Cr2Ni9Ge (P4/mmm) by r2SCAN -> real relative permittivity (n² − k²) at 633 nm -11, imaginary relative permittivity (2nk) at 633 nm 31
cesium yttrium telluride (CsY₅Te₈) (C2/m, monoclinic) by r2SCAN+rVV10 -> EFG tensor eigenvalue Vzz for Cs 5.85 ×10²¹ V/m², ηQ(Cs) 0.64, size of the Cs NMR quadrupolar coupling CQ 0.485 MHz, maximum cesium nuclear quadrupole resonance (NQR) frequency 0.099 MHz
Y-Fe-Co compound Y₂Fe₁₅Co₂ (R-3m, rhombohedral) by r2SCAN -> nearest-neighbour Co–Co distance 2.31 Å, nearest-neighbour Fe–Fe distance 2.44 Å, first-neighbor distance r(Y–Fe) 3.01 Å
hafnium iron silicide (HfFe₃Si₂) (C2/m, monoclinic) by r2SCAN -> total magnetic moment per atom 0.0 μ_B/atom
lanthanum zinc antimonide (La₆Zn₅Sb) (Cmmm, orthorhombic) by r2SCAN -> computed band gap 0.0 eV
Cs2MgBr4 (P21/m) by r2SCAN+rVV10 -> conduction-band effective mass 0.37 mₑ
AgTa₄Se₆S₂ (C2/m, monoclinic) by r2SCAN+rVV10 -> DOS-weighted average of E − EF over occupied S 3p states -3.78 eV
Y-Pd-Ga compound Y₂PdGa (P2₁/m, monoclinic) by r2SCAN -> density of states at the Fermi level 0.62 per eV per atom
indium neptunium bromide (In₃NpBr₇) (Cm, monoclinic) by r2SCAN+rVV10 -> distance to the convex hull 120 meV per atom, cohesive energy per atom 3.23 eV atom⁻¹, D_calc 5.08 g/cc, formation energy with SOC -1.110 eV atom⁻¹
iron nickel germanide (FeNi₃Ge) (C2/c, monoclinic) by r2SCAN -> worst-axis resistivity scaling figure of merit ρ0 × λ 20.8 ×10⁻¹⁶ Ω m², transport spin polarization 82 %
RbAg2CrCl8 (P-1) by HSE06 -> maximum absolute site-projected moment within Cr spheres 2.77 μB, maximum absolute site-projected moment within Ag spheres 0.41 μB, maximum absolute site-projected moment within Cl spheres 0.23 μB
La2MnFeO6 (C2/m) by r2SCAN+U -> distance to the convex hull 21 meV per atom, D_calc 6.57 g/cc
C₈H₁₀N₁₄O₄ (P-1, triclinic) by r2SCAN with spin–orbit coupling -> r2SCAN+SOC band gap 2.10 eV
calcium scandium copper silicide (CaScCu₂Si₂) (P-3m1, trigonal) by r2SCAN -> mean imaginary dielectric constant ε₂ due to interband transitions at wavelengths of 800 to 2500 nm 13
RbSb(SO₄)₂ (R32, rhombohedral) by r2SCAN -> conduction-band effective mass 8.70 mₑ
orthorhombic dicalcium germanide by r2SCAN shifted to the HSE06 gap -> refractive index at 589 nm for light polarized along a 4.30, real part of the refractive index for E ∥ b at 589 nm 4.48, real part of the refractive index for E ∥ c at 589 nm 5.28